{"formula": "cubic Pd₂LiSb(110) surface", "sg": "Fm-3m", "case": "film thickness 11.3 Å", "xc": "PBE+SOC", "near-Fermi-level density of states (DOS, window half-width ≈ 0.2 eV) [states/eV per atom]": 0.425}
{"formula": "WMoVS6", "sg": "Cm", "case": "sheet, 1 layer", "xc": "r2SCAN+D3(BJ)", "near-Fermi-level density of states (DOS, window half-width ≈ 0.2 eV) [states/eV per atom]": 0.377}
{"formula": "trigonal Ti₂C(11-20) surface", "sg": "R-3m", "case": "film thickness 6.2 Å", "xc": "GGA-PBE", "near-Fermi-level density of states (DOS, window half-width ≈ 0.2 eV) [states/eV per atom]": 1.146}
{"formula": "rhombohedral Pt₃SrBa₂Sb₃(10-10) surface", "sg": "R32", "case": "film thickness 9.1 Å", "xc": "optB88-vdW", "near-Fermi-level density of states (DOS, window half-width ≈ 0.2 eV) [states/eV per atom]": 0.531}
{"formula": "hexagonal Tl₂Ba", "sg": "P6₃/mmc", "xc": "PW91", "remark": "doubtful", "near-Fermi-level density of states (DOS, window half-width ≈ 0.2 eV) [states/eV per atom]": 0.183}
{"formula": "In2Ga", "sg": "Fmmm", "case": "(010) surface, 7.2 Å film", "xc": "GGA-PBEsol", "remark": "doubtful", "near-Fermi-level density of states (DOS, window half-width ≈ 0.2 eV) [states/eV per atom]": 0.460}
{"formula": "L11 NiCu(11-20) surface", "case": "film thickness 7.4 Å", "xc": "r²SCAN", "near-Fermi-level density of states (DOS, window half-width ≈ 0.2 eV) [states/eV per atom]": 1.120}
{"formula": "trigonal Ni₂Pt₂GeSi(11-20) surface", "sg": "P3m1", "case": "film thickness 7.8 Å", "xc": "GGA-PBEsol", "near-Fermi-level density of states (DOS, window half-width ≈ 0.2 eV) [states/eV per atom]": 0.596}
{"formula": "WC-type MoN(11-20) surface", "case": "film thickness 7.2 Å", "xc": "GGA-PBEsol", "near-Fermi-level density of states (DOS, window half-width ≈ 0.2 eV) [states/eV per atom]": 0.673}
{"formula": "gamma′-Co₃Ti(111) surface", "case": "film thickness 8.2 Å", "xc": "GGA-PBEsol", "remark": "doubtful", "near-Fermi-level density of states (DOS, window half-width ≈ 0.2 eV) [states/eV per atom]": 1.021, "DOS spin polarization near E_F [%]": -61.45}
{"formula": "orthorhombic MnP(100) surface", "case": "film thickness 10.4 Å", "xc": "GGA-PBE", "near-Fermi-level density of states (DOS, window half-width ≈ 0.2 eV) [states/eV per atom]": 0.639, "DOS spin polarization near E_F [%]": -15.71, "maximum site-projected spin moment [μB]": 2.482}
{"formula": "AlLaGe", "case": "(110)-oriented film, around 8 angstroms thick, outermost aluminum swapped out for indium", "xc": "GGA-PBEsol", "near-Fermi-level density of states (DOS, window half-width ≈ 0.2 eV) [states/eV per atom]": 0.504}
{"formula": "NiGe", "sg": "Pmmn", "case": "(010) surface, 8.4 Å film", "xc": "GGA-PBE", "near-Fermi-level density of states (DOS, window half-width ≈ 0.2 eV) [states/eV per atom]": 0.356}
{"formula": "rock-salt CeS(110) surface", "case": "film thickness 10.1 Å", "xc": "r²SCAN", "remark": "doubtful", "near-Fermi-level density of states (DOS, window half-width ≈ 0.2 eV) [states/eV per atom]": 2.634}
{"formula": "orthorhombic Mo₃TiN₂", "sg": "Imm2", "xc": "PW91", "near-Fermi-level density of states (DOS, window half-width ≈ 0.2 eV) [states/eV per atom]": 0.381}
{"formula": "rhombohedral AgAu(11-20) surface", "sg": "R-3m", "case": "film thickness 4.4 Å", "xc": "GGA-PBE", "remark": "doubtful", "near-Fermi-level density of states (DOS, window half-width ≈ 0.2 eV) [states/eV per atom]": 0.300}
{"formula": "rock-salt VC(001) surface", "sg": "Fm-3m", "case": "film thickness 4.2 Å", "xc": "GGA-PBEsol", "near-Fermi-level density of states (DOS, window half-width ≈ 0.2 eV) [states/eV per atom]": 0.498}
{"formula": "Nb2C", "sg": "P-3m1", "case": "(10-10) surface, 10.8 Å film", "xc": "GGA-PBE", "near-Fermi-level density of states (DOS, window half-width ≈ 0.2 eV) [states/eV per atom]": 0.701}
{"formula": "hexagonal MoVN₂(10-10) surface", "sg": "P6₃/mmc", "case": "film thickness 4.8 Å", "xc": "r²SCAN", "near-Fermi-level density of states (DOS, window half-width ≈ 0.2 eV) [states/eV per atom]": 0.540}
{"formula": "cubic CuGa₂", "sg": "Fm-3m", "xc": "PW91", "near-Fermi-level density of states (DOS, window half-width ≈ 0.2 eV) [states/eV per atom]": 0.310, "Fermi-surface average of v_F [10⁵ m/s]": 12.42}
{"formula": "orthorhombic In₂PtSr", "sg": "Cmcm", "xc": "GGA-PBE", "near-Fermi-level density of states (DOS, window half-width ≈ 0.2 eV) [states/eV per atom]": 0.440}
{"formula": "monoclinic PdPtGeSi(010) surface", "sg": "P2₁/m", "case": "film thickness 5.4 Å", "xc": "GGA-PBEsol", "near-Fermi-level density of states (DOS, window half-width ≈ 0.2 eV) [states/eV per atom]": 0.463}
{"formula": "rhombohedral Sb(0001) surface", "sg": "R-3m", "case": "film thickness 14.7 Å", "xc": "PW91", "near-Fermi-level density of states (DOS, window half-width ≈ 0.2 eV) [states/eV per atom]": 0.108}
{"formula": "orthorhombic TiSe(001) surface", "sg": "Pnma", "case": "film thickness 12.3 Å", "xc": "GGA-PBEsol", "near-Fermi-level density of states (DOS, window half-width ≈ 0.2 eV) [states/eV per atom]": 1.099}
{"formula": "tetragonal NbH(001) surface", "sg": "I4/mmm", "case": "film thickness 11.8 Å", "xc": "GGA-PBEsol", "near-Fermi-level density of states (DOS, window half-width ≈ 0.2 eV) [states/eV per atom]": 0.862}
{"formula": "CrB-type NbB(001) surface", "case": "film thickness 6.3 Å", "xc": "GGA-PBE", "near-Fermi-level density of states (DOS, window half-width ≈ 0.2 eV) [states/eV per atom]": 0.349}
{"formula": "monoclinic MoGeSi", "sg": "C2/m", "xc": "GGA-PBEsol", "near-Fermi-level density of states (DOS, window half-width ≈ 0.2 eV) [states/eV per atom]": 0.133, "Voigt–Reuss–Hill shear modulus [GPa]": 166.1, "VRH Young's modulus [GPa]": 389.8, "VRH Poisson's ratio": 0.173, "longitudinal wave velocity of the polycrystalline aggregate [km/s]": 7.370, "transverse wave speed c_T in a polycrystalline solid [km/s]": 4.634}
{"formula": "anti-rutile Ti₂N(001) surface", "case": "film thickness 6.1 Å", "xc": "r²SCAN", "near-Fermi-level density of states (DOS, window half-width ≈ 0.2 eV) [states/eV per atom]": 0.943}
{"formula": "rhombohedral CuPt(10-11) surface", "sg": "R-3m", "case": "film thickness 9.2 Å", "xc": "LDA", "near-Fermi-level density of states (DOS, window half-width ≈ 0.2 eV) [states/eV per atom]": 0.758}
{"formula": "tetragonal WHfTe₈", "sg": "P422", "xc": "GGA-PBEsol", "near-Fermi-level density of states (DOS, window half-width ≈ 0.2 eV) [states/eV per atom]": 0.305}
{"formula": "orthorhombic CrGeTe₂(100) surface", "sg": "Pnnm", "case": "film thickness 6.8 Å", "xc": "LDA", "remark": "doubtful", "near-Fermi-level density of states (DOS, window half-width ≈ 0.2 eV) [states/eV per atom]": 0.205, "DOS spin polarization near E_F [%]": 83.39}
{"formula": "rhombohedral TaHfC₂", "sg": "R-3m", "xc": "rev-vdW-DF2", "near-Fermi-level density of states (DOS, window half-width ≈ 0.2 eV) [states/eV per atom]": 0.278, "Fermi-surface average of v_F [10⁵ m/s]": 7.496}